First-principles data

| Compound | Space group | Case | Functional | Remark | Isotropic ⁷³Ge hyperfine coupling a [MHz] | Axial ⁷³Ge hyperfine coupling b (A∥ = a + 2b) [MHz] |
|---|---|---|---|---|---|---|
| rutile germanium dioxide | P4₂/mnm, tetragonal | Si_Ge-Vac_O, charge +1, spin 1/2, about C2v symmetry, nucleus: Ge with 6 O at 1.87 to 1.91 Å, 3.42 Å from the atom with the most spin, mean of 4 alike | r2SCAN on HSE06 geometries | this charge is never the stable one; the isotropic part lacks core polarization | -12.8 | -0.29 |
| alpha-quartz silica | - | Ge_Si-S_O, charge +1, spin 1/2, about C1 symmetry, nucleus: Ge with 3 O at 1.70 to 1.72 Å and 1 S at 2.25 Å, part of the defect, 2.25 Å from the atom with the most spin | PBEsol on HSE06 geometries | the isotropic part lacks core polarization | 9.78 | 0.40 |
| diamond-cubic Ge | Fd-3m | Cu on Ge's site, at the measured lattice, charge 0, spin 1/2, about Cs symmetry, nucleus: Ge with 4 Ge at 2.45 to 2.48 Å, 3.95 Å from the atom with the most spin, mean of 2 alike | DD-PBE0 on HSE06 geometries | probably depends on the cell's size; sensitive to the k-mesh; the isotropic part lacks core polarization | -2.25 | -0.97 |
| AlN (aluminum nitride) | - | Ge_Al-S_N, charge +1, spin 1/2, about Cs symmetry, nucleus: Ge with 3 N at 1.90 to 1.91 Å and 1 S at 2.34 Å, part of the defect and with the most spin | DFT-HSE06 | this charge is never the stable one; the isotropic part lacks core polarization | -310 | -17.5 |
| cubic Y2O3 | Ia-3 | Ca on Y's site next to Ge on Y's site, charge +2, spin 1, on the Y site with 6 O at a mean 2.28 Å and the Y site with 6 O at a mean 2.28 Å, about C1 symmetry, nucleus: Ge with 4 O at 1.78 to 1.80 Å, part of the defect, 2.91 Å from the atom with the most spin | DFT-HSE06 | the isotropic part lacks core polarization | 0.99 | -0.03 |
| zinc-blende Si₀.₅Ge₀.₅ | - | Re_Si, an ordered alloy, charge +1, spin 1, about Td symmetry, nucleus: Ge with 3 Si at 2.41 Å and 1 Re at 2.46 Å, 2.46 Å from the atom with the most spin, mean of 4 alike | DFT-HSE06 | a mean over unlike nuclei or directions; the isotropic part lacks core polarization | 12.6 | 1.15 |
| α-alumina | R3̄c, rhombohedral | F_O-Ge_Al, charge -1, spin 1/2, about C1 symmetry, nucleus: Ge with 2 O at 1.94 to 1.95 Å, part of the defect and with the most spin | DD-PBE0 on HSE06 geometries | this charge is never the stable one; the isotropic part lacks core polarization | -3.06 | -45.4 |
| beta-gallium oxide | - | Ge_Ga-Mg_Ga, charge +1, spin 1/2, on the Ga site with 4 O at a mean 1.84 Å and the Ga site with 6 O at a mean 2.00 Å, about C1 symmetry, nucleus: Ge with 4 O at 1.73 to 1.77 Å, part of the defect, 3.71 Å from the atom with the most spin | r2SCAN on HSE06 geometries | the isotropic part lacks core polarization | 0.38 | -0.05 |
| cubic diamond (carbon) | - | B_C-Ge_C, charge 0, spin 1/2, about C3v symmetry, nucleus: Ge with 3 C at 1.78 Å and 1 B at 1.86 Å, part of the defect, 1.86 Å from the atom with the most spin | DD-PBE0 on HSE06 geometries | the isotropic part lacks core polarization | -49.3 | -22.9 |
| wurtzite GaN | P63mc | Ge on Ga's site next to interstitial N, charge +1, spin 1/2, about C1 symmetry, nucleus: Ge with 4 N at 1.80 to 1.88 Å, part of the defect, 2.66 Å from the atom with the most spin | DFT-HSE06 | the isotropic part lacks core polarization | -22.0 | -2.66 |